{"compound": "NbTiYO6", "space_group": "P21/c, #14", "method": "Boltzmann equation in r2SCAN", "proportion of κL due to wave-like phonon tunnelling at 300 K (Boltzmann equation, r2SCAN) [%]": 13.29, "κph anisotropy ratio (max/min, 300 K, r2SCAN-BTE)": 1.69, "smallest eigenvalue of the κL tensor at 300 K (r2SCAN-BTE) [W m-1 K-1]": 3.56, "mean relative phonon linewidth at 300 K (r2SCAN) [%]": 2.0, "average lattice thermal conductivity at 300 K from the Boltzmann transport equation with r2SCAN [W m-1 K-1]": 4.75}
{"compound": "CdIn3AsTe4", "space_group": "P1", "method": "Boltzmann equation in r2SCAN", "proportion of κL due to wave-like phonon tunnelling at 300 K (Boltzmann equation, r2SCAN) [%]": 1.63, "κph anisotropy ratio (max/min, 300 K, r2SCAN-BTE)": 1.15, "smallest eigenvalue of the κL tensor at 300 K (r2SCAN-BTE) [W m-1 K-1]": 2.92, "mean fractional phonon linewidth at T = 300 K from r²SCAN Boltzmann transport calculations [%]": 1.34, "average κL (r2SCAN, 300 K) [W m-1 K-1]": 3.1}
{"compound": "B-Nb2O5", "space_group": "C2/c", "method": "Boltzmann equation in r2SCAN", "proportion of κL due to wave-like phonon tunnelling at 300 K (Boltzmann equation, r2SCAN) [%]": 7.00, "κph anisotropy ratio (max/min, 300 K, r2SCAN-BTE)": 1.47, "smallest eigenvalue of the κL tensor at 300 K (r2SCAN-BTE) [W m-1 K-1]": 5.61, "mean fractional phonon linewidth at T = 300 K from r²SCAN Boltzmann transport calculations [%]": 2.10, "average κL (r2SCAN, 300 K) [W m-1 K-1]": 7.06, "measured": "Nb2O5 (amorphous): thermal conductivity = 1.1 W/(m K) (film, 298 K, after heating to 500 C, picosecond thermoreflectance)"}
{"compound": "Na2AuAs", "space_group": "Cmcm", "method": "Boltzmann equation in r2SCAN", "proportion of κL due to wave-like phonon tunnelling at 300 K (Boltzmann equation, r2SCAN) [%]": 12.05, "κph anisotropy ratio (max/min, 300 K, r2SCAN-BTE)": 1.35, "smallest eigenvalue of the κL tensor at 300 K (r2SCAN-BTE) [W m-1 K-1]": 1.09, "mean fractional phonon linewidth at T = 300 K from r²SCAN Boltzmann transport calculations [%]": 5.12, "average lattice thermal conductivity at 300 K from the Boltzmann transport equation with r2SCAN [W m-1 K-1]": 1.23}
{"compound": "Mg3SrSiN4", "space_group": "I41/a, #88", "method": "Boltzmann equation in r2SCAN", "proportion of κL due to wave-like phonon tunnelling at 300 K (Boltzmann equation, r2SCAN) [%]": 23.76, "κph anisotropy ratio (max/min, 300 K, r2SCAN-BTE)": 1.00, "smallest eigenvalue of the κL tensor at 300 K (r2SCAN-BTE) [W m-1 K-1]": 3.53, "mean fractional phonon linewidth at T = 300 K from r²SCAN Boltzmann transport calculations [%]": 1.44, "average lattice thermal conductivity at 300 K from the Boltzmann transport equation with r2SCAN [W m-1 K-1]": 3.54, "average lattice thermal conductivity at 300 K for a grain size of 20 nm (r2SCAN) [W m-1 K-1]": 1.91}
{"compound": "BeCd4Te5", "space_group": "I-4, #82", "method": "Boltzmann equation in r2SCAN", "proportion of κL due to wave-like phonon tunnelling at 300 K (Boltzmann equation, r2SCAN) [%]": 2.24, "κph anisotropy ratio (max/min, 300 K, r2SCAN-BTE)": 1.14, "smallest eigenvalue of the κL tensor at 300 K (r2SCAN-BTE) [W m-1 K-1]": 3.53, "mean fractional phonon linewidth at T = 300 K from r²SCAN Boltzmann transport calculations [%]": 1.34, "average κL (r2SCAN, 300 K) [W m-1 K-1]": 3.9}
{"compound": "Sr4GeN4", "space_group": "P21/c", "method": "Boltzmann equation in r2SCAN", "proportion of κL due to wave-like phonon tunnelling at 300 K (Boltzmann equation, r2SCAN) [%]": 21.00, "κph anisotropy ratio (max/min, 300 K, r2SCAN-BTE)": 1.49, "lattice thermal conductivity along the least conductive direction at 300 K (r2SCAN) [W m-1 K-1]": 1.59, "mean fractional phonon linewidth at T = 300 K from r²SCAN Boltzmann transport calculations [%]": 2.70, "average lattice thermal conductivity at 300 K from the Boltzmann transport equation with r2SCAN [W m-1 K-1]": 1.87}
{"compound": "NdGa3B4O12", "space_group": "R32, #155", "method": "Boltzmann equation in r2SCAN", "proportion of κL due to wave-like phonon tunnelling at 300 K (Boltzmann equation, r2SCAN) [%]": 9.71, "κph anisotropy ratio (max/min, 300 K, r2SCAN-BTE)": 1.14, "lattice thermal conductivity along the least conductive direction at 300 K (r2SCAN) [W m-1 K-1]": 4.85, "mean fractional phonon linewidth at T = 300 K from r²SCAN Boltzmann transport calculations [%]": 1.76, "average lattice thermal conductivity at 300 K from the Boltzmann transport equation with r2SCAN [W m-1 K-1]": 5.07}
{"compound": "ZnAg2SiSe2S2", "space_group": "C2, #5", "method": "Boltzmann equation in r2SCAN", "proportion of κL due to wave-like phonon tunnelling at 300 K (Boltzmann equation, r2SCAN) [%]": 22.12, "lattice thermal conductivity anisotropy κ_max/κ_min at 300 K (r2SCAN)": 1.28, "lattice thermal conductivity along the least conductive direction at 300 K (r2SCAN) [W m-1 K-1]": 0.59, "mean relative phonon linewidth at 300 K (r2SCAN) [%]": 7.0, "average lattice thermal conductivity at 300 K from the Boltzmann transport equation with r2SCAN [W m-1 K-1]": 0.67}
{"compound": "HfPrSbO6", "space_group": "P312, #149", "method": "Boltzmann equation in r2SCAN", "proportion of κL due to wave-like phonon tunnelling at 300 K (Boltzmann equation, r2SCAN) [%]": 2.87, "κph anisotropy ratio (max/min, 300 K, r2SCAN-BTE)": 1.36, "smallest eigenvalue of the κL tensor at 300 K (r2SCAN-BTE) [W m-1 K-1]": 5.10, "mean fractional phonon linewidth at T = 300 K from r²SCAN Boltzmann transport calculations [%]": 1.36, "average κL (r2SCAN, 300 K) [W m-1 K-1]": 6.32}
{"compound": "CrVO4-type InPO4", "method": "Boltzmann equation in r2SCAN", "proportion of κL due to wave-like phonon tunnelling at 300 K (Boltzmann equation, r2SCAN) [%]": 2.09, "κph anisotropy ratio (max/min, 300 K, r2SCAN-BTE)": 1.82, "smallest eigenvalue of the κL tensor at 300 K (r2SCAN-BTE) [W m-1 K-1]": 7.58, "mean fractional phonon linewidth at T = 300 K from r²SCAN Boltzmann transport calculations [%]": 1.70, "average lattice thermal conductivity at 300 K from the Boltzmann transport equation with r2SCAN [W m-1 K-1]": 10.26, "average lattice thermal conductivity at 300 K for a grain size of 20 nm (r2SCAN) [W m-1 K-1]": 3.65}
{"compound": "MgAs2", "space_group": "I4122, #98", "method": "Boltzmann equation in r2SCAN", "proportion of κL due to wave-like phonon tunnelling at 300 K (Boltzmann equation, r2SCAN) [%]": 1.00, "κph anisotropy ratio (max/min, 300 K, r2SCAN-BTE)": 1.47, "smallest eigenvalue of the κL tensor at 300 K (r2SCAN-BTE) [W m-1 K-1]": 6.24, "mean fractional phonon linewidth at T = 300 K from r²SCAN Boltzmann transport calculations [%]": 0.80, "average lattice thermal conductivity at 300 K from the Boltzmann transport equation with r2SCAN [W m-1 K-1]": 7.22, "average lattice thermal conductivity at 300 K for a grain size of 50 nm (r2SCAN) [W m-1 K-1]": 3.3}